DFT results

compound & symmetry & system & theory & remark & result \\
\hline
Ba$_{2}$PtAs$_{2}$ & C2/m & - & MS-B86bl & - & density of states within about 0.4 eV of the Fermi level 0.426 states/eV per atom \\
V$_{3}$Mo$_{2}$Pd & P4/mmm & neutral Mo$_{V}$ (next to 8 Mo and 6 V), 24-atom cell & vdW-DF-cx & - & density of states within about 0.4 eV of the Fermi level 1.040 states/eV per atom \\
NpSbSe & P4/nmm & neutral Vac$_{Sb}$, 24-atom cell & r2SCAN meta-GGA & - & density of states within about 0.4 eV of the Fermi level 0.521 states/eV per atom; spin polarisation near the Fermi level 70.92 %; net spin moment of the cell 30.7 μB; largest spin moment on one atom 3.827 μB \\
Pt$_{2}$NiZn & P4/mmm & neutral H$_{i}$, 32-atom cell & r2SCAN meta-GGA & - & density of states within about 0.4 eV of the Fermi level 0.611 states/eV per atom; spin polarisation near the Fermi level -40.27 %; net spin moment of the cell 9.458 μB; largest spin moment on one atom 0.894 μB \\
ScPd & Pm-3m & neutral Pd vacancy, 32-atom cell & DFT (PBEsol) & - & density of states within about 0.4 eV of the Fermi level 0.751 states/eV per atom \\
Mn$_{5}$Co$_{3}$ & Cmmm & - & DFT (PBEsol) & doubtful & density of states within about 0.4 eV of the Fermi level 1.236 states/eV per atom; spin polarisation near the Fermi level 21.38 %; largest spin moment on one atom 1.578 μB \\
Ti$_{3}$NbGe$_{8}$ & C222 & W$_{Ti}$ (site 2 of 2), 1 in 6 & optPBE-vdW & - & density of states within about 0.4 eV of the Fermi level 0.401 states/eV per atom \\
Hf3ZrIn3 & P63/m & neutral B interstitial, 28-atom cell & HSE06 hybrid DFT & - & density of states within about 0.4 eV of the Fermi level 0.479 states/eV per atom \\
Pt$_{3}$Ag$_{3}$Te$_{8}$ & R$\bar{3}$m & neutral Pt$_{i}$, 28-atom cell & optB88-vdW & - & density of states within about 0.4 eV of the Fermi level 0.510 states/eV per atom \\
BaSrMgTaO6 & F-43m & neutral O vacancy, 40-atom cell & TM & - & density of states within about 0.4 eV of the Fermi level 0.539 states/eV per atom \\
La8Ge5Te & I-4 & neutral Ge vacancy (site 2 of 2), 28-atom cell & DFT (PBEsol) & - & density of states within about 0.4 eV of the Fermi level 0.851 states/eV per atom \\
CsCl-type VRu & - & - & MS2 & - & density of states within about 0.4 eV of the Fermi level 1.478 states/eV per atom \\